Q: What does r²SCAN+rVV10 give for w-ZnO:Mg with Mg at 66.7% of cation sites ((0001) layer under equibiaxial strain of -1%, one Mg32Zn16O48 special quasi-random cell, domain-wall-free polarity inversion through the h-BN-like layered structure) (remark: not checked against measurements)?
A: The switching barrier is 198.8 meV per formula unit and the energy of the reversed state relative to the start, with the dopants left in place is -0.2 meV per formula unit.

Q: What does DFT-LDA give for vacancy-compensated Be-doped Pca2₁ HfO2, Be on 9.38% of cation sites and vacancies on 4.69% of O sites (cell relaxed to zero stress, single Hf29Be3O61 SQS, lowest-energy polarization inversion path found with no imposed uniformity, 32 f.u.) (remark: not checked against measurements; the polar phase is strongly distorted; a more distorted form of the stress-free polar phase is lower)?
A: The switching barrier is 40.6 meV per formula unit.

Task: estimate the DFT-LDA result for wurtzite GaN with In on 33.3% of the cation sites ((0001) film at +3% biaxial strain, one quasi-random Ga32In16N48 cell, lowest unconstrained path found for polarization reversal in 48 formula units) (remark: not checked against measurements).
Answer: switching barrier 96.0 meV per formula unit

Q: What does r2SCAN meta-GGA give for vacancy-compensated Sc-doped Pca2₁ ZrO2, Sc on 18.8% of cation sites and vacancies on 4.69% of O sites (zero pressure, single Zr26Sc6O61 SQS realization, uniform (no nucleation or domain walls) switching through the tetragonal phase) (remark: not checked against measurements; a more distorted form of the stress-free polar phase is lower)?
A: The switching barrier is 18.9 meV per formula unit, the energy of the reversed state relative to the start, with the dopants left in place is 12.0 meV per formula unit and the spontaneous polarization (half the charge switched along c) is 38.2 μC/cm².

Q: What does DFT (PBEsol) give for vacancy-compensated Mg-doped Pca2₁ HfO2, Mg on 3.12% of cation sites and vacancies on 1.56% of O sites ((111) film, 0% biaxial strain, Hf31MgO63 SQS cell, homogeneous polarization switching with polar and spacer layers interchanged) (remark: not checked against measurements; another path to the same state is lower)?
A: The switching barrier is 80.7 meV per formula unit.

Q: What does DFT-LDA give for wurtzite GaN with In on 33.3% of the cation sites (stress-free, one quasi-random Ga32In16N48 cell, lowest unconstrained path found for polarization reversal in 48 formula units) (remark: not checked against measurements)?
A: The switching barrier is 113.0 meV per formula unit.

Task: estimate the r²SCAN+rVV10 result for wurtzite AlN with Ca on 16.7% of the cation sites and Zr on 16.7% of the cation sites (stress-free, one quasi-random Al32Ca8Zr8N48 cell, uniform polarization reversal through the layered hexagonal structure) (remark: not checked against measurements).
Answer: switching barrier 165.2 meV per formula unit, energy of the reversed state relative to the start, with the dopants left in place -16.9 meV per formula unit and spontaneous polarization (half the charge switched along c) 111.0 μC/cm²

Task: estimate the HSE06 on r²SCAN+rVV10 geometries result for wurtzite AlN with Cr on 4.17% of the cation sites (stress-free, one quasi-random Al46Cr2N48 cell, uniform polarization reversal through the layered hexagonal structure) (remark: not checked against measurements).
Answer: switching barrier 189.2 meV per formula unit

Q: What does DFT (PBEsol) give for w-GaN with 6.25% Si and 2.08% compensating vacancies on the cation sublattice (zero stress, single Ga44Si3N48 SQS, homogeneous polarization switching via the nonpolar h-BN-like phase) (remark: not checked against measurements)?
A: The switching barrier is 436.6 meV per formula unit, the energy of the reversed state relative to the start, with the dopants left in place is 0.0 meV per formula unit and the spontaneous polarization (half the charge switched along c) is 135.6 μC/cm².

Task: estimate the DFT-LDA result for Ca and Zr co-doped wurtzite AlN (12.5% and 12.5% of cation sites, respectively) (cell relaxed to zero stress, single Al36Ca6Zr6N48 SQS, lowest-energy polarization inversion path found with no imposed uniformity, 48 f.u.) (remark: not checked against measurements).
Answer: switching barrier 55.0 meV per formula unit

Task: estimate the r²SCAN+rVV10 result for Ca and Hf co-doped wurtzite GaN (12.5% and 12.5% of cation sites, respectively) (zero stress, single Ga36Ca6Hf6N48 SQS, homogeneous polarization switching via the nonpolar h-BN-like phase) (remark: not checked against measurements).
Answer: switching barrier 278.3 meV per formula unit, energy of the reversed state relative to the start, with the dopants left in place -3.2 meV per formula unit and spontaneous polarization (half the charge switched along c) 118.6 μC/cm²

Q: What does DFT-LDA give for wurtzite Al0.67Sc0.33N with La on 12.5% of the cation sites (stress-free, one quasi-random Al26Sc16La6N48 cell, lowest unconstrained path found for polarization reversal in 48 formula units) (remark: not checked against measurements)?
A: The switching barrier is 40.1 meV per formula unit.

Q: What does DFT (PBEsol) give for Pca2₁ Hf0.5Zr0.5O2 with 6.25% V on cation sites and 3.12% N on anion sites (no applied stress, Hf15Zr15V2O62N2 quasirandom supercell (one configuration), homogeneous reversal via polar-spacer layer interchange) (remark: not checked against measurements; another path to the same state is lower)?
A: The switching barrier is 68.9 meV per formula unit.

Task: estimate the r2SCAN meta-GGA result for polar orthorhombic HfO2 (space group Pca2₁) ((101) film, -1% biaxial strain, lowest-barrier unconstrained switching path found, 32 f.u.) (remark: not checked against measurements).
Answer: switching barrier 61.2 meV per formula unit

Task: estimate the DFT-LDA result for w-GaN:La with La at 16.7% of cation sites (cell relaxed to zero stress, single Ga40La8N48 SQS, lowest-energy polarization inversion path found with no imposed uniformity, 48 f.u.) (remark: not checked against measurements).
Answer: switching barrier 68.1 meV per formula unit

Q: What does DFT (PBEsol) give for vacancy-compensated Mg-doped Pca2₁ ZrO2, Mg on 3.12% of cation sites and vacancies on 1.56% of O sites (Zr31MgO63 SQS (one configuration), (111) film strained biaxially by -1%, collective polarization reversal, anions crossing the cation planes, Pbcm-mediated) (remark: not checked against measurements)?
A: The switching barrier is 125.2 meV per formula unit, the energy of the reversed state relative to the start, with the dopants left in place is 0.2 meV per formula unit and the spontaneous polarization (half the charge switched along c) is 64.5 μC/cm².

Q: What does DFT (PBEsol) give for Pca2₁ Hf0.5Zr0.5O2 with 6.25% Y on cation sites and 3.12% F on anion sites (cell relaxed to zero stress, single Hf15Zr15Y2O62F2 SQS, lowest-energy polarization inversion path found with no imposed uniformity, 32 f.u.) (remark: not checked against measurements)?
A: The switching barrier is 47.8 meV per formula unit.

Task: estimate the HSE06 on r²SCAN+rVV10 geometries result for polar orthorhombic (Pca21) ZrO2 with In on 6.25% of the cation sites and compensating vacancies on 1.56% of the O sites (stress-free, one quasi-random Zr30In2O63 cell, uniform polarization reversal with the polar and spacer layers swapping roles) (remark: not checked against measurements).
Answer: switching barrier 35.5 meV per formula unit

Task: estimate the DFT (PBEsol) result for vacancy-compensated Pb-doped Pca2₁ HfO2, Pb on 9.38% of cation sites and vacancies on 4.69% of O sites (cell relaxed to zero stress, single Hf29Pb3O61 SQS, lowest-energy polarization inversion path found with no imposed uniformity, 32 f.u.) (remark: not checked against measurements).
Answer: switching barrier 50.4 meV per formula unit

Q: What does DFT-LDA give for polar orthorhombic (Pca21) ZrO2 with Sm on 6.25% of the cation sites and compensating vacancies on 1.56% of the O sites (stress-free, one quasi-random Zr30Sm2O63 cell, uniform polarization reversal through the tetragonal structure) (remark: not checked against measurements)?
A: The switching barrier is 30.2 meV per formula unit, the energy of the reversed state relative to the start, with the dopants left in place is 21.4 meV per formula unit and the spontaneous polarization (half the charge switched along c) is 49.3 μC/cm².

Q: What does HSE06 on r²SCAN+rVV10 geometries give for polar orthorhombic (Pca21) Hf0.5Zr0.5O2 with Ti on 6.25% of the cation sites ((111) layer, -2% biaxial strain, one quasi-random Hf15Zr15Ti2O64 structure, lowest polarization-inversion path found with no constraint on the path, 32 formula units) (remark: not checked against measurements)?
A: The switching barrier is 26.8 meV per formula unit.

Task: estimate the DFT-LDA result for w-GaN:B with B at 16.7% of cation sites ((0001) layer under equibiaxial strain of 0%, one Ga40B8N48 special quasi-random cell, domain-wall-free polarity inversion through the h-BN-like layered structure) (remark: not checked against measurements).
Answer: switching barrier 437.0 meV per formula unit and energy of the reversed state relative to the start, with the dopants left in place 2.5 meV per formula unit

Task: estimate the DFT-LDA result for wurtzite AlN with Hf on 12.5% of the cation sites and compensating vacancies on 4.17% of the cation sites (stress-free, one quasi-random Al40Hf6N48 cell, uniform polarization reversal through the layered hexagonal structure) (remark: not checked against measurements).
Answer: switching barrier 106.1 meV per formula unit, energy of the reversed state relative to the start, with the dopants left in place 4.4 meV per formula unit and spontaneous polarization (half the charge switched along c) 117.5 μC/cm²

Q: What does r2SCAN meta-GGA give for vacancy-compensated Bi-doped Pca2₁ ZrO2, Bi on 6.25% of cation sites and vacancies on 1.56% of O sites (no applied stress, Zr30Bi2O63 quasirandom supercell (one configuration), homogeneous reversal via polar-spacer layer interchange) (remark: not checked against measurements)?
A: The switching barrier is 39.8 meV per formula unit, the energy of the reversed state relative to the start, with the dopants left in place is 24.7 meV per formula unit and the spontaneous polarization (half the charge switched along c) is 44.2 μC/cm².

Task: estimate the DFT (PBEsol) result for polar orthorhombic (Pca21) HfO2 with Ce on 6.25% of the cation sites (Hf30Ce2O64 SQS (one configuration), (111) film strained biaxially by -3%, collective polarization reversal, anions crossing the cation planes, Pbcm-mediated) (remark: not checked against measurements).
Answer: switching barrier 134.6 meV per formula unit, energy of the reversed state relative to the start, with the dopants left in place 8.8 meV per formula unit and spontaneous polarization (half the charge switched along c) 67.3 μC/cm²

Q: What does DFT-LDA give for Pca21-phase Hf0.5Zr0.5O2 doped with 12.5% Y and 6.25% Ti (cation-site basis) and containing 3.12% compensating O vacancies (O-site basis) (cell relaxed to zero stress, single Hf13Zr13Y4Ti2O62 SQS, lowest-energy polarization inversion path found with no imposed uniformity, 32 f.u.) (remark: not checked against measurements)?
A: The switching barrier is 59.5 meV per formula unit.

Q: What does HSE06 on r²SCAN+rVV10 geometries give for w-Al0.75Sc0.25N:Gd with Gd at 12.5% of cation sites (zero stress, single Al30Sc12Gd6N48 SQS, homogeneous polarization switching via the nonpolar h-BN-like phase) (remark: not checked against measurements)?
A: The switching barrier is 134.0 meV per formula unit.

Q: What does DFT (PBEsol) give for polar orthorhombic (Pca21) Hf0.5Zr0.5O2 with Ga on 6.25% of the cation sites and compensating vacancies on 1.56% of the O sites ((001) film at +2% biaxial strain, one quasi-random Hf15Zr15Ga2O63 cell, uniform polarization reversal with oxygen crossing the cation planes, through Pbcm) (remark: not checked against measurements)?
A: The switching barrier is 159.8 meV per formula unit, the energy of the reversed state relative to the start, with the dopants left in place is 5.1 meV per formula unit and the spontaneous polarization (half the charge switched along c) is 73.4 μC/cm².

Q: What does r²SCAN+rVV10 give for w-GaN:Dy with Dy at 8.33% of cation sites (zero stress, single Ga44Dy4N48 SQS, homogeneous polarization switching via the nonpolar h-BN-like phase) (remark: not checked against measurements)?
A: The switching barrier is 419.6 meV per formula unit, the energy of the reversed state relative to the start, with the dopants left in place is 0.4 meV per formula unit and the spontaneous polarization (half the charge switched along c) is 127.5 μC/cm².

Q: What does r²SCAN+rVV10 give for w-GaN:Gd with Gd at 8.33% of cation sites ((0001) layer under equibiaxial strain of +2%, one Ga44Gd4N48 special quasi-random cell, domain-wall-free polarity inversion through the h-BN-like layered structure) (remark: not checked against measurements)?
A: The switching barrier is 423.2 meV per formula unit and the energy of the reversed state relative to the start, with the dopants left in place is 0.5 meV per formula unit.

Q: What does r²SCAN+rVV10 give for polar orthorhombic (Pca21) Hf0.5Zr0.5O2 with Ce on 6.25% of the cation sites (no applied stress, Hf15Zr15Ce2O64 quasirandom supercell (one configuration), homogeneous reversal via polar-spacer layer interchange) (remark: not checked against measurements; another path to the same state is lower)?
A: The switching barrier is 90.9 meV per formula unit.

Task: estimate the r2SCAN meta-GGA result for w-GaN:Sc with Sc at 12.5% of cation sites (cell relaxed to zero stress, single Ga42Sc6N48 SQS, lowest-energy polarization inversion path found with no imposed uniformity, 48 f.u.) (remark: not checked against measurements).
Answer: switching barrier 100.4 meV per formula unit